Computed values

fluorite CaF₂, O-on-F substitution adjacent to a missing F atom, charge 0, atom: Ca with 1 O at 2.21 Å and 6 F at 2.31 to 2.42 Å, 2.2 Å from the defect by HSE06 ΔSCF on r²SCAN geometries (remark: such values missed their lab check, which had only other elements) => Ca 2p core-level shift relative to the perfect crystal -1.07 eV